With PBEsol, we obtain for strontium calcium copper silicide (SrCaCu2Si2) in P4mm a density of 4.315 g/cc, a mean NN distance of 2.631 Å, an a-axis lattice constant of 4.174 Å, a c-axis lattice parameter of 6.869 Å and an avg. NN distance at the Cu site (4 neighbors) of 2.426 Å.
Calculations on Au2CdSiTe4 in I-42m with r²SCAN yield a density of 7.018 g/cc, a mean NN distance of 2.642 Å, an a-axis lattice constant of 6.327 Å, a c-axis lattice parameter of 12.35 Å and an avg. NN distance at the Cd site (4 neighbors) of 2.875 Å.
Calculations on Ru7Co in Fm-3m with r²SCAN yield a density of 12.08 g/cc, a mean NN distance of 2.651 Å, an a-axis lattice constant of 7.497 Å and an avg. NN distance at the Ru site (12 neighbors) of 2.651 Å.
With r2SCAN+D3(BJ), we obtain for magnesium gallium selenide (Mg2Ga2Se5) in P-3m1 a density of 4.670 g/cc, a mean NN distance of 2.464 Å, an a-axis lattice constant of 3.872 Å, a c-axis lattice parameter of 15.97 Å and an avg. NN distance at the Ga site (4 neighbors) of 2.438 Å.
Calculations on magnesium mercury oxide (Mg6HgO7) in I4/mmm with r²SCAN yield a density of 5.239 g/cc, a mean NN distance of 2.076 Å, an a-axis lattice constant of 3.064 Å, a c-axis lattice parameter of 30.96 Å and an avg. NN distance at the Hg site (6 neighbors) of 2.309 Å.
Calculations on rubidium sodium hydride (RbNaH2) in Amm2 with r²SCAN yield a density of 2.222 g/cc, a mean NN distance of 2.478 Å, an a-axis lattice constant of 6.513 Å, a unit-cell edge length b of 11.47 Å, a c-axis lattice parameter of 6.628 Å and a mean interatomic distance between sodium and its 6 nearest neighbouring atoms of 2.644 Å.
With r²SCAN, we obtain for Hg2Zn2S3Te in P3m1 a density of 6.340 g/cc, a mean NN distance of 2.458 Å, an a-axis lattice constant of 4.075 Å, a c-axis lattice parameter of 13.77 Å and an avg. NN distance at the Hg site (4 neighbors) of 2.626 Å.
With HSE06, we obtain for HfTeF2 in R3m a density of 8.771 g/cc, a mean NN distance of 2.386 Å, an a-axis lattice constant of 3.836 Å, a c-axis lattice parameter of 15.34 Å and an avg. NN distance at the F site (6 neighbors) of 2.290 Å.
With r²SCAN, we obtain for lithium indium oxide (LiInO2) in I-42d a density of 4.971 g/cc, a mean NN distance of 2.013 Å, an a-axis lattice constant of 4.599 Å and a mean interatomic distance between lithium and its 4 nearest neighbouring atoms of 1.996 Å.
Calculations on intermetallic Ba4MgCdBi4 in Cm with r²SCAN yield a density of 6.243 g/cc, a mean NN distance of 3.213 Å, an a-axis lattice constant of 18.75 Å, a unit-cell edge length b of 5.020 Å, a c-axis lattice parameter of 8.599 Å and a lattice angle β of the conventional cell of 90.06 deg.
Calculations on MoAl3 in P4/mmm with r²SCAN yield a density of 4.729 g/cc, a mean NN distance of 2.743 Å, an a-axis lattice constant of 2.743 Å, a c-axis lattice parameter of 8.257 Å and an avg. NN distance at the Mo site (12 neighbors) of 2.783 Å.
Calculations on Cu2HgSiSTe3 in Cm with r²SCAN yield a density of 6.230 g/cc, a mean NN distance of 2.417 Å, an a-axis lattice constant of 8.465 Å, a unit-cell edge length b of 8.507 Å, a c-axis lattice parameter of 7.040 Å and a lattice angle β of the conventional cell of 125.9 deg.
With r²SCAN, we obtain for titanium silicide (Ti2Si) in P6_3/mmc a density of 4.580 g/cc, a mean NN distance of 2.586 Å, an a-axis lattice constant of 4.422 Å, a c-axis lattice parameter of 5.301 Å and an avg. NN distance at the Si site (11 neighbors) of 2.747 Å.
Calculations on copper indium aluminum sulfide (Cu2InAlS4) in I-42m with r²SCAN yield a density of 4.187 g/cc, a mean NN distance of 2.306 Å, an a-axis lattice constant of 5.417 Å, a c-axis lattice parameter of 10.74 Å and an avg. NN distance at the In site (4 neighbors) of 2.487 Å.
With HSE06+D3, we obtain for CaMgBiCl in R-3m a density of 4.607 g/cc, a mean NN distance of 2.880 Å, an a-axis lattice constant of 4.681 Å, a c-axis lattice parameter of 35.19 Å and an avg. NN distance at the Cl site (3 neighbors) of 2.875 Å.
Calculations on In2Al2AsSb3 in Pmm2 with r²SCAN yield a density of 4.941 g/cc, a mean NN distance of 2.657 Å, an a-axis lattice constant of 4.401 Å, a unit-cell edge length b of 4.424 Å, a c-axis lattice parameter of 12.49 Å and an avg. NN distance at the Al site (4 neighbors) of 2.641 Å.
Measurements on Zn2SnO4 (spinel, Fd-3m) find a density of 6.393 g/cm³ (X-ray density). With r²SCAN, we obtain for zinc tin oxide (Zn2SnO4) in Pbam a density of 6.444 g/cc, a mean NN distance of 1.953 Å, an a-axis lattice constant of 5.184 Å, a unit-cell edge length b of 9.582 Å, a c-axis lattice parameter of 3.253 Å and an avg. NN distance at the Sn site (6 neighbors) of 2.087 Å.
Calculations on intermetallic IrAl3 in P-3m1 with r²SCAN yield a density of 7.517 g/cc, a mean NN distance of 2.621 Å, an a-axis lattice constant of 2.884 Å, a c-axis lattice parameter of 8.379 Å and an avg. NN distance at the Ir site (12 neighbors) of 2.724 Å.
Calculations on H4SnAs2F2 in C2/m with r2SCAN+D3(BJ) yield a density of 3.751 g/cc, a mean NN distance of 1.668 Å, an a-axis lattice constant of 12.56 Å, a unit-cell edge length b of 4.157 Å, a c-axis lattice parameter of 5.457 Å and a lattice angle β of the conventional cell of 105.1 deg.
With r²SCAN, we obtain for K2SeS in P6_3mc a density of 2.450 g/cc, a mean NN distance of 2.778 Å, an a-axis lattice constant of 5.161 Å, a c-axis lattice parameter of 11.12 Å, a mean S NN distance of 2.291 Å and a mean Se NN distance of 2.291 Å.
With r²SCAN, we obtain for lead niobium oxide (Pb2Nb2O7) in C2/m a density of 7.064 g/cc, a mean NN distance of 1.941 Å, an a-axis lattice constant of 8.059 Å, a unit-cell edge length b of 7.573 Å, a c-axis lattice parameter of 5.509 Å and a lattice angle β of the conventional cell of 95.23 deg.
With r²SCAN, we obtain for calcium iridium nickel silicide (CaIrNiSi2) in I-4m2 a density of 7.243 g/cc, a mean NN distance of 2.499 Å, an a-axis lattice constant of 3.981 Å, a c-axis lattice parameter of 10.04 Å and an avg. NN distance at the Ni site (4 neighbors) of 2.354 Å.
With r²SCAN, we obtain for InAl4BSb6 in P3m1 a density of 4.670 g/cc, a mean NN distance of 2.593 Å, an a-axis lattice constant of 4.315 Å, a c-axis lattice parameter of 21.26 Å and a mean first-shell distance ⟨R⟩ for the Sb site of 2.637 Å.
When Ru (P63/mmc) is measured, the density is 12.2 g/cm³ (at STP). Calculations on Ru in Fm-3m with r²SCAN yield a density of 12.34 g/cc, a mean NN distance of 2.680 Å, an a-axis lattice constant of 3.790 Å and a minimum distance from Ru to any other atom of 2.680 Å.